[DFT (r2SCAN)] Bi2Ca4SrO2 [Pmm2, No. 25]: bulk elastic modulus = 53 GPa